Calculations on an O atom (neighbours Ga at 1.90 Å (which has 5 O), In at 2.09 Å (6 O), In at 2.10 Å (5 O); 2.55 Å from the defect) at an O vacancy (charge +2; the missing O was bonded to 2 In and 1 Zn; nearest metals Zn at 2.1 Å, In at 2.2 Å, In at 2.4 Å, Ga at 3.1 Å and Ga at 3.4 Å) in amorphous form of InGaZnO4 with DFT-r2SCAN (remark: not checked against measurements; a learned potential made the glass; without the cell's charged background, about 0.2 eV higher per unit of positive charge; with the core hole its sign may differ) yield an O 1s binding energy shift without final-state effects, relative to the O average in the defect-free film of -0.04 eV and an O 1s binding energy shift without final-state effects, relative to the same atom in the absence of the defect of 0.75 eV.
Calculations on gaseous GeCl4(NHMe2) (name: tetrachloro(dimethylamine)germanium) with ωB97X-D3(BJ) yield a shortest distance from the central germanium atom to a ligand chlorine atom of 2.159 angstrom, a longest center-to-ligand Ge–Cl distance of 2.182 angstrom, a d(Ge–N) of 2.221 angstrom, a narrowest Cl–Ge–Cl angle of 94 deg, a ∠(Cl–Ge–Cl)_max of 122 deg and a smallest chlorine–germanium–nitrogen angle of 85 deg.